DFT results

According to DFT (r2SCAN), a (11$\bar{1}$)-oriented InIrO$_{4}$ surface (P2$_{1}$/c, no. 14) has a H$_{2}$O adsorption energy using the regularized-restored SCAN (r²SCAN) functional of -0.93 eV.
According to DFT (r2SCAN), a (10$\bar{2}$)-oriented Zn$_{3}$Al$_{2}$Te$_{6}$ surface (C2, no. 5) has a γ$_{surf}$ of 0.37 J/m2.
According to r²SCAN+rVV10, YIrSi (Pnma, no. 62) has a shear modulus of 83 GPa and an E-modulus of 210 GPa.
At the RPBE level, the (001) surface of La2Cu7Ga3 (P2/m) shows a C adsorption energy (RPBE) of 2.68 eV.